First-principles data

DFT-r2SCAN gives SrCd2 [Imma, orthorhombic] a calculated density of 5.96 g/cm³, an energy relative to competing phases of -50 meV per atom, a cohesive energy of 1.69 eV/atom and a DOS at EF of 0.59 per eV per atom.

DFT-r2SCAN predicts that interstitial nitrogen (N_i) in TaFeSi2 [Pbam, orthorhombic] has a N–host binding energy for a single guest atom of 0.70 eV, a volume change on inserting one N atom of 4.0 Å³ and a net cell magnetic moment change ΔM for one added N atom of 0.00 μB.